Calculated properties

| Compound | Method | E_b [meV/Å^2] | Separation between the two sheets [Å] | Interface dipole potential step [eV] |
|---|---|---|---|---|
| ZrS3/MgAl2S4 van der Waals heterostructure | r²SCAN+rVV10 | 14.2 | 3.42 | 0.0164 |
| PtTeSe/Mo0.5W0.5S2 van der Waals heterostructure | r²SCAN+rVV10 | 16.1 | 3.37 | 0.0549 |